DFT results

compound  space group  case  measured  theory  remark  result
AgCu2Al (100)  Pmmn  8.6 Å film  -  r2SCAN+rVV10  -  DOS within ~0.2 eV of EF 0.359 states/eV per atom
MgPt3  Pm-3m  -  a = 3.906 Å (Cu3Au type)  DFT (r2SCAN)  -  unit cell dimension a 3.929 angstrom; calculated density 16.69 g/cm3; average nearest-neighbor distance ⟨dNN⟩ 2.778 angstrom; shortest interatomic distance 2.778 angstrom
GeSi5  C2  neutral missing silicon atom (V_{Si}) (site 5 of 6), 48-atom cell, Ge-rich  -  DFT (LDA)  doubtful: it includes the strain energy of another functional's geometry  ΔEf 3.52 eV
Ca2PdAgP2  Amm2  -  -  DFT (r2SCAN)  -  volume per atom 20.5 Å³/atom
Fe5CoPt4  Pmmm  -  -  PET-OMat-S (machine-learned potential)  -  bulk modulus 161 GPa
Si2C  I-4m2  -  -  hybrid DFT (HSE06)  -  DOS within ~0.4 eV of EF 0.068 states/eV per atom
WCoGe (10-10)  P-62m  5.2 Å film  -  hybrid DFT (HSE06)  -  computed energy gap 0.00 eV
MnSe  P4/nmm  Bi substituting for Mn, 1 in 16  -  r2SCAN+rVV10  doubtful: it includes the strain energy of another functional's geometry  ΔE_sub 3.31 eV
InGaTe3  P21/c  (001) surface, 5.5 Å film  -  hybrid DFT (HSE06)  -  valence band maximum below the vacuum level 5.91 eV
Pb2Sn2SSe3 (110)  P4mm  14.9 Å film  -  DFT-PBEsol  -  average nearest-neighbor distance ⟨dNN⟩ 2.800 angstrom; film thickness (nucleus to nucleus) 11.96 angstrom; shortest interatomic distance 2.656 angstrom
ScZn2  P6_3/mmc  indium-on-zinc substitution (In_{Zn}) (6-fold site), 1 in 24  -  DFT-PBEsol  -  DOS within ~0.4 eV of EF 0.847 states/eV per atom
La3AuS6  P-1  (110) surface, 7.1 Å film  -  DFT (r2SCAN)  -  EA 4.39 eV
Ba2BiSb3O8  Cm  -  -  PBEsol+D3  doubtful: it includes the strain energy of another functional's geometry  E_form -1.85 eV per atom
Nb3MnSe6  P6_322  titanium-on-niobium substitution (Ti_{Nb}) (site 2 of 2), 1 in 12  -  hybrid DFT (HSE06)  -  DOS within ~0.4 eV of EF 0.290 states/eV per atom; cell spin magnetic moment 15.87 μ_B; largest single-site spin moment (m_max) 4.304 μ_B
V2CrB6  P6/mmm  -  -  SevenNet-0 (machine-learned potential)  -  isotropic shear modulus μ (Hill approximation) 59.19 GPa; E_Hill 166.2 GPa; stiffness matrix element C11 490.4 GPa; stiffness matrix element C12 325.4 GPa; stiffness matrix element C13 188.0 GPa; stiffness matrix element C33 335.0 GPa
ordered Ga0.2Al0.8N  I-4  -  -  PET-MAD-S 1.6+D3(BJ) (machine-learned potential)  -  E_form -1.49 eV per atom